HSE06 on r2SCAN geometries gives an O atom (bonded to 3 In; 3.43 Å from the defect) at an O vacancy holding one H (charge -1; as H on metal; the missing O was bonded to 2 In and 2 Zn; nearest metals Zn at 1.8 Å, In at 1.8 Å, Zn at 2.3 Å, In at 2.3 Å and Zn at 3.3 Å) in amorphous In-Zn oxide (In:Zn = 2:1) (remark: such values missed their lab check; a learned potential made the glass; the structure isn't a minimum in HSE06; it may ionize in a larger cell; metals trap two of the electrons, and in HSE06 such forms are almost never as stable as charge +1) a C_Q (e²qQ/h) of ¹⁷O of 4.22 MHz. r2SCAN predicts that an O atom (bonded to 3 In and 1 Zn; 3.55 Å from the defect) at an O vacancy holding one H (charge +1; as H on metal; the missing O was bonded to 1 In, 2 Ga and 1 Zn; nearest metals Ga at 1.9 Å, In at 2.4 Å, Zn at 2.5 Å, Ga at 2.6 Å and Ga at 3.5 Å) in amorphous oxide with a metal composition of In:Ga:Zn = 3:2:1 (remark: such values missed their lab check; a learned potential made the glass) has a C_Q (e²qQ/h) of ¹⁷O of -2.00 MHz and an asymmetry parameter of the nuclear quadrupole interaction of 0.39. LAK on r2SCAN geometries gives an O atom (bonded to 2 In and 1 Ga; 3.35 Å from the defect) at an O vacancy (charge 0; the missing O was bonded to 3 In and 1 Ga; nearest metals In at 1.7 Å, In at 2.0 Å, Ga at 2.4 Å, In at 2.7 Å and In at 3.6 Å) in indium gallium oxide (amorphous, 3 In per 1 Ga) (remark: such values missed their lab check; a learned potential made the glass) a C_Q (e²qQ/h) of ¹⁷O of 4.32 MHz. r2SCAN predicts that an O atom (bonded to 2 In, 1 Ga and 1 Zn; 3.01 Å from the defect) at interstitial H (charge -1; as a hydroxyl; nearest metals Ga at 2.5 Å, Ga at 2.5 Å, In at 2.6 Å, In at 2.7 Å and In at 2.8 Å) in amorphous oxide with a metal composition of In:Ga:Zn = 4:1:1 (remark: such values missed their lab check; a learned potential made the glass; the structure isn't a minimum in HSE06; metals trap two of the electrons, and in HSE06 such forms are almost never as stable as charge +1) has a C_Q (e²qQ/h) of ¹⁷O of -0.92 MHz and an asymmetry parameter of the nuclear quadrupole interaction of 0.43. HSE06 on r2SCAN geometries predicts that an O atom (bonded to 2 In and 2 Zn; 3.71 Å from the defect) at an O vacancy (charge 0; the missing O was bonded to 2 In and 1 Ga; nearest metals In at 1.6 Å, Ga at 1.7 Å, In at 2.4 Å, Zn at 3.3 Å and In at 3.6 Å) in amorphous oxide with a metal composition of In:Ga:Zn = 5:1:6 (remark: such values missed their lab check; a learned potential made the glass; it may ionize in a larger cell) has a C_Q (e²qQ/h) of ¹⁷O of 4.69 MHz. LAK on r2SCAN geometries gives an O atom (bonded to 3 In and 1 Ga; 3.11 Å from the defect) at interstitial H (charge -1; as H on metal; nearest metals In at 2.0 Å, In at 2.0 Å, Ga at 3.0 Å, Ga at 3.2 Å and In at 3.5 Å) in indium gallium oxide (amorphous, 2 In per 1 Ga) (remark: such values missed their lab check; a learned potential made the glass; usually not the lowest form at this charge; includes a lasting rearrangement of the glass) a C_Q (e²qQ/h) of ¹⁷O of 2.79 MHz. HSE06 on r2SCAN geometries gives an O atom (bonded to 1 In and 2 Ga; 3.56 Å from the defect) at an O vacancy holding one H (charge +1; as H on metal; the missing O was bonded to 3 Ga; nearest metals Ga at 1.9 Å, Ga at 1.9 Å, Ga at 2.6 Å, In at 3.2 Å and Ga at 3.3 Å) in indium gallium oxide (amorphous, 1 In per 2 Ga) (remark: such values missed their lab check; a learned potential made the glass) a C_Q (e²qQ/h) of ¹⁷O of 6.68 MHz. r2SCAN gives an O atom (bonded to 2 Ga and 1 Zn at 1.81 to 1.94 Å) (the higher in coupling of 2 such) in amorphous oxide with a metal composition of In:Ga:Zn = 1:4:1 (defect-free, quenched sample 4) (remark: such values missed their lab check; a learned potential made the glass) a C_Q (e²qQ/h) of ¹⁷O of 5.44 MHz and an asymmetry parameter of the nuclear quadrupole interaction of 0.49. LAK on r2SCAN geometries gives an O atom (bonded to 2 Ga and 1 Zn; 1.87 Å from the defect) at interstitial H (charge +1; as a hydroxyl; nearest metals Zn at 2.3 Å, Zn at 2.4 Å, Ga at 2.6 Å, Zn at 2.7 Å and Zn at 3.1 Å) in gallium zinc oxide (amorphous, 1 Ga per 2 Zn) (remark: such values missed their lab check; a learned potential made the glass; includes a lasting rearrangement of the glass) a C_Q (e²qQ/h) of ¹⁷O of 4.28 MHz. r2SCAN predicts that an O atom (bonded to 3 Ga at 1.94 to 1.97 Å) in gallium zinc oxide (amorphous, 5 Ga per 1 Zn) (defect-free, quenched sample 6) (remark: such values missed their lab check; a learned potential made the glass) has a C_Q (e²qQ/h) of ¹⁷O of 3.07 MHz and an asymmetry parameter of the nuclear quadrupole interaction of 0.71. LAK on r2SCAN geometries gives an O atom (bonded to 1 In and 3 Zn; 3.06 Å from the defect) at an O vacancy holding one H (charge -1; as H on metal; the missing O was bonded to 4 Zn; nearest metals Zn at 1.7 Å, Zn at 1.8 Å, Zn at 2.3 Å, Zn at 3.2 Å and Zn at 3.4 Å) in amorphous In-Zn oxide (In:Zn = 1:2) (remark: such values missed their lab check; a learned potential made the glass; it may ionize in a larger cell; metals trap two of the electrons, and in HSE06 such forms are almost never as stable as charge +1; includes a lasting rearrangement of the glass) a C_Q (e²qQ/h) of ¹⁷O of 2.28 MHz. LAK on r2SCAN geometries gives an O atom (bonded to 1 In and 3 Zn; 3.05 Å from the defect) at an O vacancy (charge +2; the missing O was bonded to 1 In and 3 Zn; nearest metals Zn at 2.2 Å, Zn at 2.4 Å, Zn at 2.4 Å, In at 2.6 Å and Zn at 3.1 Å) in indium zinc oxide (amorphous, 1 In per 3 Zn) (remark: such values missed their lab check; a learned potential made the glass) a C_Q (e²qQ/h) of ¹⁷O of 2.82 MHz.